Simulation summary

formula & symmetry & case & method & remark & result \\
\hline
LaBiAl2O6 & Imm2 & - & optB88-vdW & - & formation enthalpy -3.04 eV atom⁻¹ \\
KAgCdS$_{2}$ & P2/c, No. 13 & - & r2SCAN+D4 & doubtful: it includes the strain energy of another functional's geometry & formation enthalpy -0.83 eV atom⁻¹ \\
Sr$_{2}$RhZn & Amm2, No. 38 & - & LDA & - & average DOS within approximately ±0.2 eV of the Fermi level 0.536 states/eV per atom; mean Fermi velocity ⟨v$_{F}$⟩ 4.111 10⁵ m/s \\
BaZnGa2Al & I-4m2 & -2% uniaxial strain along [001] & r2SCAN+SOC & - & atomic volume 21.9 Å³/atom \\
VRhSb & F$\bar{4}$3m, No. 216 & under 2.5 GPa pressure & CHGNet 0.3.0 (machine-learned potential) & - & lowest Γ-point phonon frequency excluding acoustic modes (imaginary reported as negative) 99.92 cm^-1 \\
GaAl$_{2}$N$_{3}$ & Imm2, No. 44 & - & PET-MAD-S 1.6 (machine-learned potential) & - & atomic volume 10.8 Å³/atom \\
Mg5SSeTe3 & R3m & uniaxial strain ∥ [0001]: +1.6%, transverse dimensions constant & PBEsol & - & strain energy E$_{s}$ 1.611 meV atom⁻¹; uniaxial stress (+ tensile, − compressive) 1.089 GPa \\
CaAg$_{2}$GeS$_{4}$ & I222, No. 23 & - & HISS+SOC & - & effective mass of electrons 0.26 m_0 \\